First-principles data

Hf₃SiO₈ (P-43m, cubic) by PET-OMAD-S+D3(BJ) (machine-learned potential) -> lattice thermal conductivity (κxx + κyy + κzz)/3 at 300 K 7.939 W/(m·K), orientation-averaged phonon thermal conductivity at 300 K for isotopically pure material 7.970 W/(m·K)
ZnHfN₂ (P3m1, trigonal) by r2SCAN -> lattice thermal conductivity (κxx + κyy + κzz)/3 at 300 K 10.03 W/(m·K), lattice thermal conductivity perpendicular to the c axis at 300 K 10.71 W/(m·K), lattice contribution to the c-axis thermal conductivity at 300 K 8.672 W/(m·K), orientation-averaged phonon thermal conductivity at 300 K for isotopically pure material 10.18 W/(m·K)
Al₂NP (Pmn2₁, orthorhombic), -2% biaxial strain parallel to (001) by PET-MAD-S 1.6 (machine-learned potential) -> lattice thermal conductivity (κxx + κyy + κzz)/3 at 300 K 41.56 W/(m·K), orientation-averaged phonon thermal conductivity at 300 K for isotopically pure material 41.56 W/(m·K)
InGaAsSb (P3m1, trigonal) by PBEsol (remark: doubtful: two programs disagree under PBEsol) -> lattice thermal conductivity (κxx + κyy + κzz)/3 at 300 K 6.146 W/(m·K), lattice thermal conductivity perpendicular to the c axis at 300 K 6.640 W/(m·K), lattice contribution to the c-axis thermal conductivity at 300 K 5.158 W/(m·K), orientation-averaged phonon thermal conductivity at 300 K for isotopically pure material 6.173 W/(m·K)
Mg₃ZnO₄ (P3m1, trigonal), +0.75% biaxial strain parallel to (0001) by PET-OMat-S (machine-learned potential) -> lattice thermal conductivity (κxx + κyy + κzz)/3 at 300 K 36.36 W/(m·K), lattice thermal conductivity perpendicular to the c axis at 300 K 44.67 W/(m·K), lattice contribution to the c-axis thermal conductivity at 300 K 19.75 W/(m·K), orientation-averaged phonon thermal conductivity at 300 K for isotopically pure material 39.20 W/(m·K)
Sc₂InAlN₄ (R-3m, rhombohedral), +1.5% biaxial strain parallel to (0001) by PET-OMAD-S (machine-learned potential) -> lattice thermal conductivity (κxx + κyy + κzz)/3 at 300 K 6.691 W/(m·K), lattice thermal conductivity perpendicular to the c axis at 300 K 7.713 W/(m·K), lattice contribution to the c-axis thermal conductivity at 300 K 4.646 W/(m·K), orientation-averaged phonon thermal conductivity at 300 K for isotopically pure material 6.694 W/(m·K)
Ga2BP3 (P3m1), -1.5% biaxial strain in the (0001) plane by PET-OMat-S (machine-learned potential) -> lattice thermal conductivity (κxx + κyy + κzz)/3 at 300 K 30.90 W/(m·K), lattice thermal conductivity perpendicular to the c axis at 300 K 31.20 W/(m·K), lattice contribution to the c-axis thermal conductivity at 300 K 30.28 W/(m·K), orientation-averaged phonon thermal conductivity at 300 K for isotopically pure material 32.48 W/(m·K)
half-Heusler YNiBi by PET-MAD-S 1.6 (machine-learned potential) -> lattice thermal conductivity (κxx + κyy + κzz)/3 at 300 K 6.466 W/(m·K), orientation-averaged phonon thermal conductivity at 300 K for isotopically pure material 6.526 W/(m·K)